First-principles data

We ran PET-OMAD-S (machine-learned potential) on IrNb<sub>8</sub> (I4/mmm) and found that its elastic stiffness constant C<sub>44</sub> is 41.51 GPa, its Poisson's ratio (Voigt–Reuss–Hill average) is 0.373, its isotropic aggregate V<sub>P</sub> is 4.818 km s⁻¹, its shear sound speed (polycrystalline) is 2.168 km s⁻¹ and its elastic-constant Debye temperature T<sub>D</sub> is 282.4 K. When the As<sub>Te</sub> defect (site 5 of 5) in Se<sub>5</sub>SnTe<sub>5</sub>Zr<sub>4</sub> (P3m1) (1 in 15) is calculated with rVV10, the energy of substitution is 1.08 eV. We ran r2SCAN meta-GGA on Au<sub>5</sub>Re (Amm2) and found that its unit cell dimension a is 4.845 Å, its b is 8.570 Å, its c lattice constant is 4.949 Å, its ρ<sub>calc</sub> is 18.93 g/cc, its average nearest-neighbor distance is 2.806 Å and its mean bond length at the Re site for 12-fold coordination is 2.878 Å. We ran mBEEF on Al<sub>12</sub>Mo<sub>2</sub>Nb (Cm) (remark: doubtful: it includes the strain energy of another functional's geometry) and found that its ΔE<sub>f</sub> is -0.24 eV/atom. When Cd<sub>2</sub>Hf<sub>3</sub>MgN<sub>6</sub> (P31m) is calculated with HSE06 hybrid DFT, the ΔE<sub>f</sub> is -1.03 eV/atom. When Zr2FeRuCo8 (P-4m2) is calculated with MACE-MPA-0 (machine-learned potential), the average volume per atom is 13.0 Å³ per atom. When the Zr<sub>Ti</sub> defect (13-fold site) in CuMnTi<sub>4</sub> (P4/mmm) (1 in 16) is calculated with optPBE-vdW (remark: doubtful: it includes the strain energy of another functional's geometry), the energy of substitution is 0.47 eV. When the neutral Va<sub>K</sub> defect in As<sub>2</sub>AuCuK<sub>4</sub> (C2/m) (32-atom cell, from the pure elements) is calculated with PET-OMAD-S (machine-learned potential), the defect formation enthalpy ΔH<sub>f</sub> is 0.88 eV. When the (001) Pd<sub>3</sub>Ta surface (Pmmn) (9.7 Å film) is calculated with r2SCAN+SOC, the surface energy σ is 1.84 J m-2. We ran DFT (PBEsol) on SrCuInSe3 (P21/m) and found that its isotropic shear modulus μ (Hill approximation) is 25.36 GPa, its Young's modulus E in the Hill approximation is 64.61 GPa, its Poisson's ratio (Voigt–Reuss–Hill average) is 0.274, its isotropic aggregate V<sub>P</sub> is 3.743 km s⁻¹ and its shear sound speed (polycrystalline) is 2.088 km s⁻¹. We ran SevenNet-l3i5+D3(BJ) (machine-learned potential) on Ga<sub>3</sub>In<sub>3</sub>SSe<sub>5</sub> (Cm) and found that its lowest optical-branch frequency at the BZ center (negative for an imaginary mode) is 34.47 1/cm. When Ag substituting for Pb (site 1 of 2) in Pb7SnS8 (I4/mmm) (1 in 14) is calculated with DFT (PBEsol) (remark: doubtful), the energy of substitution is 1.40 eV.